First-principles data

1. amorphous InGaZnO4 with a low mass density of 5.24 g cm⁻³, H atom (neighbours Ga at 1.64 Å (which has 3 O), Ga at 1.84 Å (3 O); nearest O at 2.67 and 2.81 Å) at an O vacancy holding one H (charge -1; as H on metal; the missing O was bonded to 2 Ga and 1 Zn; nearest metals Ga at 1.8 Å, Ga at 1.9 Å, Zn at 2.4 Å, Zn at 3.1 Å and Zn at 3.3 Å): HSE06 on r²SCAN geometries (remark: such values missed their lab check, which had only other elements; a learned potential made the glass; metals trap two of the electrons, and in HSE06 such forms are almost never as stable as charge +1) nuclear quadrupole coupling constant C_Q of ²H 0.063 MHz, EFG asymmetry parameter η 0.39